HSE06 + Boltzmann transport with a constant relaxation time run on LaMgCu2 (P63/mmc), r2SCAN structure (remark: the same calculation in r2SCAN missed its lab check on Hall coefficients for a constant mean free path; so anisotropic that a polycrystal's value can lie far from the mean) finished: ordinary weak-field Hall coefficient at 295 K (negative if electron-like) (field along a) = 1.96 ×10⁻¹⁰ m³/C, ordinary weak-field Hall coefficient at 295 K (negative if electron-like) (field along c) = 1.22 ×10⁻¹⁰ m³/C, ordinary weak-field Hall coefficient at 295 K (negative if electron-like) (averaged over directions) = 1.72 ×10⁻¹⁰ m³/C
HSE06 + Boltzmann transport with a constant relaxation time run on CaRh6As4 (P-6m2), r2SCAN structure (remark: the same calculation in r2SCAN missed its lab check on Hall coefficients for a constant mean free path) finished: ordinary weak-field Hall coefficient at 295 K (negative if electron-like) (field along a) = -2.16 ×10⁻¹⁰ m³/C, ordinary weak-field Hall coefficient at 295 K (negative if electron-like) (field along c) = 1.09 ×10⁻¹⁰ m³/C, ordinary weak-field Hall coefficient at 295 K (negative if electron-like) (averaged over directions) = -1.08 ×10⁻¹⁰ m³/C
HSE06 + Boltzmann transport with a constant mean free path run on orthorhombic HfAu₃ (Pmmn), r²SCAN geometry, a < c < b setting (remark: the same calculation in r2SCAN missed its lab check; a component's sign depends on the scattering that is assumed; so anisotropic that a polycrystal's value can lie far from the mean) finished: ordinary weak-field Hall coefficient at 295 K (negative if electron-like) (field along a) = -1.42 ×10⁻¹⁰ m³/C, ordinary weak-field Hall coefficient at 295 K (negative if electron-like) (field along b) = 0.362 ×10⁻¹⁰ m³/C, ordinary weak-field Hall coefficient at 295 K (negative if electron-like) (field along c) = 0.869 ×10⁻¹⁰ m³/C, ordinary weak-field Hall coefficient at 295 K (negative if electron-like) (averaged over directions) = -0.064 ×10⁻¹⁰ m³/C
HSE06 + Boltzmann transport with a constant relaxation time run on ZrCo2Si2 (I4/mmm), r2SCAN structure (remark: the same calculation in r2SCAN missed its lab check on Hall coefficients for a constant mean free path) finished: ordinary weak-field Hall coefficient at 295 K (negative if electron-like) (field along a) = 1.44 ×10⁻¹⁰ m³/C, ordinary weak-field Hall coefficient at 295 K (negative if electron-like) (field along c) = 0.678 ×10⁻¹⁰ m³/C, ordinary weak-field Hall coefficient at 295 K (negative if electron-like) (averaged over directions) = 1.19 ×10⁻¹⁰ m³/C
r²SCAN + SOC + Boltzmann transport with a constant mean free path run on orthorhombic La₂Zn₅Pb (Cmcm), r²SCAN geometry, a < c < b setting (remark: the same calculation in r2SCAN missed its lab check; a component's sign depends on the scattering that is assumed; so anisotropic that a polycrystal's value can lie far from the mean) finished: ordinary weak-field Hall coefficient at 295 K (negative if electron-like) (field along a) = -6.22 ×10⁻¹⁰ m³/C, ordinary weak-field Hall coefficient at 295 K (negative if electron-like) (field along b) = -0.326 ×10⁻¹⁰ m³/C, ordinary weak-field Hall coefficient at 295 K (negative if electron-like) (field along c) = -1.95 ×10⁻¹⁰ m³/C, ordinary weak-field Hall coefficient at 295 K (negative if electron-like) (averaged over directions) = -2.83 ×10⁻¹⁰ m³/C
LAK + Boltzmann transport with a constant relaxation time run on tetragonal CuAuSn (I4/mmm), after r2SCAN structural relaxation (remark: the same calculation in r2SCAN missed its lab check on Hall coefficients for a constant mean free path) finished: ordinary weak-field Hall coefficient at 295 K (negative if electron-like) (field along a) = -1.09 ×10⁻¹⁰ m³/C, ordinary weak-field Hall coefficient at 295 K (negative if electron-like) (field along c) = -0.492 ×10⁻¹⁰ m³/C, ordinary weak-field Hall coefficient at 295 K (negative if electron-like) (averaged over directions) = -0.890 ×10⁻¹⁰ m³/C
HSE06 + Boltzmann transport with a constant mean free path run on tetragonal Zr₄NiP (P4/mcc), after r2SCAN structural relaxation (remark: the same calculation in r2SCAN missed its lab check) finished: ordinary weak-field Hall coefficient at 295 K (negative if electron-like) (field along a) = 3.39 ×10⁻¹⁰ m³/C, ordinary weak-field Hall coefficient at 295 K (negative if electron-like) (field along c) = -3.85 ×10⁻¹⁰ m³/C, ordinary weak-field Hall coefficient at 295 K (negative if electron-like) (averaged over directions) = 0.977 ×10⁻¹⁰ m³/C
r²SCAN + SOC + Boltzmann transport with a constant relaxation time run on monoclinic BaPt₂Ga₂ (P2₁/c), structure optimized with r2SCAN, axes chosen so that a > c > b (remark: the same calculation in r2SCAN missed its lab check on Hall coefficients for a constant mean free path; a component's sign depends on the scattering that is assumed; so anisotropic that a polycrystal's value can lie far from the mean) finished: ordinary weak-field Hall coefficient at 295 K (negative if electron-like) (averaged over directions) = 6.55 ×10⁻¹⁰ m³/C
r²SCAN + SOC + Boltzmann transport with a constant relaxation time run on orthorhombic Lu₃Ru (Pnma), r2SCAN cell and atomic positions, with b > a > c (remark: the same calculation in r2SCAN missed its lab check on Hall coefficients for a constant mean free path) finished: ordinary weak-field Hall coefficient at 295 K (negative if electron-like) (field along a) = -10.9 ×10⁻¹⁰ m³/C, ordinary weak-field Hall coefficient at 295 K (negative if electron-like) (field along b) = -16.7 ×10⁻¹⁰ m³/C, ordinary weak-field Hall coefficient at 295 K (negative if electron-like) (field along c) = -2.44 ×10⁻¹⁰ m³/C, ordinary weak-field Hall coefficient at 295 K (negative if electron-like) (averaged over directions) = -10.0 ×10⁻¹⁰ m³/C
r²SCAN + SOC + Boltzmann transport with a constant mean free path run on φ-AgIn₂, after r2SCAN structural relaxation (remark: the same calculation in r2SCAN missed its lab check; the mean Hall coefficient's sign depends on the scattering that is assumed) finished: ordinary weak-field Hall coefficient at 295 K (negative if electron-like) (field along a) = 0.656 ×10⁻¹⁰ m³/C, ordinary weak-field Hall coefficient at 295 K (negative if electron-like) (field along c) = -0.529 ×10⁻¹⁰ m³/C, ordinary weak-field Hall coefficient at 295 K (negative if electron-like) (averaged over directions) = 0.261 ×10⁻¹⁰ m³/C
PBEsol + Boltzmann transport with a constant mean free path run on orthorhombic SrAl₂ (Imma), r²SCAN geometry, a < c < b setting (remark: the same calculation in r2SCAN missed its lab check; a component's sign depends on the scattering that is assumed; so anisotropic that a polycrystal's value can lie far from the mean) finished: ordinary weak-field Hall coefficient at 295 K (negative if electron-like) (field along a) = -9.05 ×10⁻¹⁰ m³/C, ordinary weak-field Hall coefficient at 295 K (negative if electron-like) (field along b) = 1.92 ×10⁻¹⁰ m³/C, ordinary weak-field Hall coefficient at 295 K (negative if electron-like) (field along c) = -4.02 ×10⁻¹⁰ m³/C, ordinary weak-field Hall coefficient at 295 K (negative if electron-like) (averaged over directions) = -3.72 ×10⁻¹⁰ m³/C
r²SCAN + SOC + Boltzmann transport with a constant relaxation time run on cubic Li₂MgIn (Fm3̄m), after r2SCAN structural relaxation (remark: the same calculation in r2SCAN missed its lab check on Hall coefficients for a constant mean free path) finished: ordinary weak-field Hall coefficient at 295 K (negative if electron-like) = 0.939 ×10⁻¹⁰ m³/C
r²SCAN + Boltzmann transport with a constant relaxation time run on ThCr2Si2-type SrCo₂Si₂, after r2SCAN structural relaxation (remark: this method missed its lab check on Hall coefficients for a constant mean free path; the mean Hall coefficient's sign depends on the scattering that is assumed) finished: ordinary weak-field Hall coefficient at 295 K (negative if electron-like) (field along a) = 4.54 ×10⁻¹⁰ m³/C, ordinary weak-field Hall coefficient at 295 K (negative if electron-like) (field along c) = -3.35 ×10⁻¹⁰ m³/C, ordinary weak-field Hall coefficient at 295 K (negative if electron-like) (averaged over directions) = 1.91 ×10⁻¹⁰ m³/C
r²SCAN + Boltzmann transport with a constant relaxation time run on Li3In2 (R-3m), r2SCAN structure (remark: this method missed its lab check on Hall coefficients for a constant mean free path) finished: ordinary weak-field Hall coefficient at 295 K (negative if electron-like) (field along a) = 1.84 ×10⁻¹⁰ m³/C, ordinary weak-field Hall coefficient at 295 K (negative if electron-like) (field along c) = 5.08 ×10⁻¹⁰ m³/C, ordinary weak-field Hall coefficient at 295 K (negative if electron-like) (averaged over directions) = 2.92 ×10⁻¹⁰ m³/C
r²SCAN + SOC + Boltzmann transport with a constant relaxation time run on Sc3RhC4 (C2/m), r2SCAN structure, axes c < a < b (remark: the same calculation in r2SCAN missed its lab check on Hall coefficients for a constant mean free path; so anisotropic that a polycrystal's value can lie far from the mean) finished: ordinary weak-field Hall coefficient at 295 K (negative if electron-like) (averaged over directions) = 12.8 ×10⁻¹⁰ m³/C
HSE06 + Boltzmann transport with a constant mean free path run on orthorhombic TiPdGe (Pnma), r²SCAN meta-GGA geometry, axes labelled c, a, b from longest to shortest (remark: the same calculation in r2SCAN missed its lab check; its Fermi surface is small, so slight doping could change this greatly; this method found a gap on its coarse mesh, which may be false) finished: ordinary weak-field Hall coefficient at 295 K (negative if electron-like) (field along a) = 59.2 ×10⁻¹⁰ m³/C, ordinary weak-field Hall coefficient at 295 K (negative if electron-like) (field along b) = 128 ×10⁻¹⁰ m³/C, ordinary weak-field Hall coefficient at 295 K (negative if electron-like) (field along c) = 56.1 ×10⁻¹⁰ m³/C, ordinary weak-field Hall coefficient at 295 K (negative if electron-like) (averaged over directions) = 81.1 ×10⁻¹⁰ m³/C
HSE06 + Boltzmann transport with a constant relaxation time run on D022 vanadium trialuminide, after r2SCAN structural relaxation (remark: the same calculation in r2SCAN missed its lab check on Hall coefficients for a constant mean free path; its Fermi surface is small, so slight doping could change this greatly; the mean Hall coefficient's sign depends on the scattering that is assumed) finished: ordinary weak-field Hall coefficient at 295 K (negative if electron-like) (field along a) = -281 ×10⁻¹⁰ m³/C, ordinary weak-field Hall coefficient at 295 K (negative if electron-like) (field along c) = -149 ×10⁻¹⁰ m³/C, ordinary weak-field Hall coefficient at 295 K (negative if electron-like) (averaged over directions) = -237 ×10⁻¹⁰ m³/C
PBEsol + Boltzmann transport with a constant relaxation time run on Ba2PdP3 (P21/c), r2SCAN structure, axes a < b < c (remark: the same calculation in r2SCAN missed its lab check on Hall coefficients for a constant mean free path; without dispersion, so weakly bound layers or chains may lie too far apart; a component's sign depends on the scattering that is assumed; so anisotropic that a polycrystal's value can lie far from the mean) finished: ordinary weak-field Hall coefficient at 295 K (negative if electron-like) (averaged over directions) = 13.1 ×10⁻¹⁰ m³/C
r²SCAN + Boltzmann transport with a constant mean free path run on tetragonal NiGa₅ (I4/mcm), after r2SCAN structural relaxation (remark: this method missed its lab check; the mean Hall coefficient's sign depends on the scattering that is assumed; the bands' parts of the mean Hall coefficient nearly cancel, so unequal scattering could change even its sign; so anisotropic that a polycrystal's value can lie far from the mean) finished: ordinary weak-field Hall coefficient at 295 K (negative if electron-like) (field along a) = 0.337 ×10⁻¹⁰ m³/C, ordinary weak-field Hall coefficient at 295 K (negative if electron-like) (field along c) = -5.42 ×10⁻¹⁰ m³/C, ordinary weak-field Hall coefficient at 295 K (negative if electron-like) (averaged over directions) = -1.58 ×10⁻¹⁰ m³/C
LAK + Boltzmann transport with a constant mean free path run on trigonal Pt₂In₃ (P3̄m1), after r2SCAN structural relaxation (remark: the same calculation in r2SCAN missed its lab check) finished: ordinary weak-field Hall coefficient at 295 K (negative if electron-like) (field along a) = 5.46 ×10⁻¹⁰ m³/C, ordinary weak-field Hall coefficient at 295 K (negative if electron-like) (field along c) = 5.62 ×10⁻¹⁰ m³/C, ordinary weak-field Hall coefficient at 295 K (negative if electron-like) (averaged over directions) = 5.51 ×10⁻¹⁰ m³/C
r²SCAN + Boltzmann transport with a constant mean free path run on hexagonal Nb₄AlC₃ (P6₃/mmc), after r2SCAN structural relaxation (remark: this method missed its lab check; so anisotropic that a polycrystal's value can lie far from the mean) finished: ordinary weak-field Hall coefficient at 295 K (negative if electron-like) (field along a) = -12.2 ×10⁻¹⁰ m³/C, ordinary weak-field Hall coefficient at 295 K (negative if electron-like) (field along c) = -3.62 ×10⁻¹⁰ m³/C, ordinary weak-field Hall coefficient at 295 K (negative if electron-like) (averaged over directions) = -9.37 ×10⁻¹⁰ m³/C
r²SCAN + SOC + Boltzmann transport with a constant mean free path run on IrPdB (Fdd2), r2SCAN structure, axes c < a < b (remark: the same calculation in r2SCAN missed its lab check) finished: ordinary weak-field Hall coefficient at 295 K (negative if electron-like) (field along a) = -4.72 ×10⁻¹⁰ m³/C, ordinary weak-field Hall coefficient at 295 K (negative if electron-like) (field along b) = -0.977 ×10⁻¹⁰ m³/C, ordinary weak-field Hall coefficient at 295 K (negative if electron-like) (field along c) = 2.20 ×10⁻¹⁰ m³/C, ordinary weak-field Hall coefficient at 295 K (negative if electron-like) (averaged over directions) = -1.16 ×10⁻¹⁰ m³/C
LAK + Boltzmann transport with a constant relaxation time run on orthorhombic Y₃Zn₁₁ (Immm), r2SCAN-optimized geometry with lattice parameters a < b < c (remark: the same calculation in r2SCAN missed its lab check on Hall coefficients for a constant mean free path; a component's sign depends on the scattering that is assumed) finished: ordinary weak-field Hall coefficient at 295 K (negative if electron-like) (field along a) = 1.62 ×10⁻¹⁰ m³/C, ordinary weak-field Hall coefficient at 295 K (negative if electron-like) (field along b) = -0.524 ×10⁻¹⁰ m³/C, ordinary weak-field Hall coefficient at 295 K (negative if electron-like) (field along c) = 1.80 ×10⁻¹⁰ m³/C, ordinary weak-field Hall coefficient at 295 K (negative if electron-like) (averaged over directions) = 0.967 ×10⁻¹⁰ m³/C
LAK + Boltzmann transport with a constant relaxation time run on L12 ZrPt3 (Pm-3m), r2SCAN structure (remark: the same calculation in r2SCAN missed its lab check on Hall coefficients for a constant mean free path; the mean Hall coefficient's sign depends on the scattering that is assumed) finished: ordinary weak-field Hall coefficient at 295 K (negative if electron-like) = 24.6 ×10⁻¹⁰ m³/C
LAK + Boltzmann transport with a constant mean free path run on Mg5Ga2 (Ibam), r2SCAN structure, axes c < a < b (remark: the same calculation in r2SCAN missed its lab check; the mean Hall coefficient's sign depends on the scattering that is assumed) finished: ordinary weak-field Hall coefficient at 295 K (negative if electron-like) (field along a) = -0.691 ×10⁻¹⁰ m³/C, ordinary weak-field Hall coefficient at 295 K (negative if electron-like) (field along b) = -0.450 ×10⁻¹⁰ m³/C, ordinary weak-field Hall coefficient at 295 K (negative if electron-like) (field along c) = 1.31 ×10⁻¹⁰ m³/C, ordinary weak-field Hall coefficient at 295 K (negative if electron-like) (averaged over directions) = 0.055 ×10⁻¹⁰ m³/C
r²SCAN + Boltzmann transport with a constant relaxation time run on orthorhombic cobalt diantimonide, r2SCAN cell and atomic positions, with b > a > c (remark: this method missed its lab check on Hall coefficients for a constant mean free path; a component's sign depends on the scattering that is assumed; so anisotropic that a polycrystal's value can lie far from the mean) finished: ordinary weak-field Hall coefficient at 295 K (negative if electron-like) (field along a) = -1.51 ×10⁻¹⁰ m³/C, ordinary weak-field Hall coefficient at 295 K (negative if electron-like) (field along b) = -1.51 ×10⁻¹⁰ m³/C, ordinary weak-field Hall coefficient at 295 K (negative if electron-like) (field along c) = 10.1 ×10⁻¹⁰ m³/C, ordinary weak-field Hall coefficient at 295 K (negative if electron-like) (averaged over directions) = 2.37 ×10⁻¹⁰ m³/C
HSE06 + Boltzmann transport with a constant mean free path run on SrAl2Ge2 (P-3m1), r2SCAN structure (remark: the same calculation in r2SCAN missed its lab check; its Fermi surface is small, so slight doping could change this greatly; it has a gap, or nearly one, in some functional, so may be no metal; it may really have a gap in this method; the mean Hall coefficient's sign depends on the scattering that is assumed; so anisotropic that a polycrystal's value can lie far from the mean) finished: ordinary weak-field Hall coefficient at 295 K (negative if electron-like) (field along a) = -79.7 ×10⁻¹⁰ m³/C, ordinary weak-field Hall coefficient at 295 K (negative if electron-like) (field along c) = -51.8 ×10⁻¹⁰ m³/C, ordinary weak-field Hall coefficient at 295 K (negative if electron-like) (averaged over directions) = -70.4 ×10⁻¹⁰ m³/C
r²SCAN + SOC + Boltzmann transport with a constant mean free path run on filled skutterudite BaRu₄Sb₁₂, after r2SCAN structural relaxation (remark: the same calculation in r2SCAN missed its lab check; the mean Hall coefficient's sign depends on the scattering that is assumed) finished: ordinary weak-field Hall coefficient at 295 K (negative if electron-like) = -1.98 ×10⁻¹⁰ m³/C
r²SCAN + SOC + Boltzmann transport with a constant mean free path run on hexagonal LuPtAs (P6₃/mmc), after r2SCAN structural relaxation (remark: the same calculation in r2SCAN missed its lab check; so anisotropic that a polycrystal's value can lie far from the mean) finished: ordinary weak-field Hall coefficient at 295 K (negative if electron-like) (field along a) = -5.55 ×10⁻¹⁰ m³/C, ordinary weak-field Hall coefficient at 295 K (negative if electron-like) (field along c) = 25.2 ×10⁻¹⁰ m³/C, ordinary weak-field Hall coefficient at 295 K (negative if electron-like) (averaged over directions) = 4.69 ×10⁻¹⁰ m³/C
LAK + Boltzmann transport with a constant relaxation time run on A15 Nb₃Ir, after r2SCAN structural relaxation (remark: the same calculation in r2SCAN missed its lab check on Hall coefficients for a constant mean free path; the mean Hall coefficient's sign depends on the scattering that is assumed) finished: ordinary weak-field Hall coefficient at 295 K (negative if electron-like) = 0.319 ×10⁻¹⁰ m³/C
HSE06 + Boltzmann transport with a constant relaxation time run on orthorhombic LiLaSn₂ (Cmcm), r2SCAN cell and atomic positions, with b > a > c (remark: the same calculation in r2SCAN missed its lab check on Hall coefficients for a constant mean free path; so anisotropic that a polycrystal's value can lie far from the mean) finished: ordinary weak-field Hall coefficient at 295 K (negative if electron-like) (field along a) = -20.7 ×10⁻¹⁰ m³/C, ordinary weak-field Hall coefficient at 295 K (negative if electron-like) (field along b) = 3.25 ×10⁻¹⁰ m³/C, ordinary weak-field Hall coefficient at 295 K (negative if electron-like) (field along c) = -17.0 ×10⁻¹⁰ m³/C, ordinary weak-field Hall coefficient at 295 K (negative if electron-like) (averaged over directions) = -11.5 ×10⁻¹⁰ m³/C
HSE06 + Boltzmann transport with a constant mean free path run on CsCl-type MgAu, after r2SCAN structural relaxation (remark: the same calculation in r2SCAN missed its lab check) finished: ordinary weak-field Hall coefficient at 295 K (negative if electron-like) = -0.247 ×10⁻¹⁰ m³/C